reaction CoO(Cp)* → Co(Cp)* + O* on Co(0001) by rev-vdW-DF2 → rigid-slab imaginary frequency at the first-order saddle point, given as a positive number 127 cm^-1, transition-state net Bader charge of the adsorbate -0.68 e, zero-point energy contribution to the forward activation barrier -0.04 eV
the reaction BH2Cl* → BHCl* + H* on Mo(111) by rev-vdW-DF2 (remark: the barrier may be far too high, as the path may not begin at the reactant's lowest pose; a reactant or product has no intact minimum) → rigid-slab imaginary frequency at the first-order saddle point, given as a positive number 248 cm^-1, transition-state net Bader charge of the adsorbate -1.10 e, zero-point energy contribution to the forward activation barrier -0.12 eV